DFT results

[DFT-r2SCAN] BaNiC2O6 (R-3m, #166) (remark: not the ground state; doubtful): CBM effective mass = 1.74 m0
[DFT-PBEsol] strontium hafnium sulfide (R-3, #148): CBM effective mass = 0.80 m0
[MGGAC] C20H17ClN2O4 (P1, #1) (remark: doubtful): harmonic mean of the directional hole effective masses = 7.469 m0
[DFT-PBEsol] NaRuO3 (P21/c, #14): G_H = 11.93 GPa, Young's modulus (Voigt–Reuss–Hill average) = 32.24 GPa, Hill-averaged Poisson ratio = 0.351, longitudinal acoustic velocity (polycrystalline average) = 3.989 km/s, transverse wave speed c_T in a polycrystalline solid = 1.911 km/s, Debye temperature from elastic constants = 246.5 K
[SevenNet-l3i5 (machine-learned potential)] Hf3VFe4 (P4/mmm, #123): G_H = 28.72 GPa, Young's modulus (Voigt–Reuss–Hill average) = 82.17 GPa, single-crystal elastic constant C11 = 266.7 GPa, single-crystal elastic constant C12 = 148.3 GPa, single-crystal elastic constant C13 = 161.9 GPa, single-crystal elastic constant C33 = 301.2 GPa
[DFT-HSE06] ZnCdHg4Se2Te4 (C2): lattice parameter a = 21.11 angstrom, lattice parameter b = 4.964 angstrom, lattice parameter c = 7.497 angstrom, density ρ = 7.210 g cm⁻³, mean nearest-neighbour distance = 2.592 angstrom, lattice angle β of the conventional cell = 104.8 °
[r2SCANh] calcium hexafluorotitanate (Fm-3m, #225): theoretical smallest valence-to-conduction band gap at the same k-point = 6.554 eV
[r2SCAN+rVV10] RbCsAg2Te2 (P-3m1, #164): theoretical E_g = 0.9 eV
[DFT-r2SCAN] Mg4SSe2Te (C222, #21), -1.6% [001] uniaxial strain: CBM effective mass = 0.24 m0
[vdW-DF2] Ca2PtO4 (Cmmm), at 3 GPa: theoretical smallest valence-to-conduction band gap at the same k-point = 1.773 eV
[DFT-r2SCAN] BaPbTeO6 (P312, #149): ΔE_f = -1.7 eV/atom
[DFT-PBEsol] InGa4N3Bi2 (R3m, #160): theoretical E_g = 0.0 eV
[DFT-HSE06] Fr2PdF6 (Fm-3m): Hill-averaged Poisson ratio = 0.333, longitudinal acoustic velocity (polycrystalline average) = 2.039 km/s, transverse wave speed c_T in a polycrystalline solid = 1.020 km/s, Debye temperature from elastic constants = 120.8 K
[DFT-HSE06] InAu2Sb (P4/mmm, #123): near-Fermi-level density of states (DOS, window half-width ≈ 0.2 eV) = 0.328 states/eV per atom, mean Fermi velocity ⟨v_F⟩ = 12.15 10⁵ m/s
[WC] Sc4C3 (I-43d), -1.6% biaxial strain in the (110) plane: theoretical smallest valence-to-conduction band gap at the same k-point = 0.223 eV
[DFT-PBEsol] LiSmPd2P2 (P-3m1, #164), +1.2% [1-100] uniaxial strain: near-Fermi-level density of states (DOS, window half-width ≈ 0.2 eV) = 1.685 states/eV per atom, spin polarization near E_F = 71.34 %, largest atomic spin magnetic moment = 5.314 μB, strain-induced change in total energy = 0.779 meV/atom, uniaxial stress (tension positive) = 1.333 GPa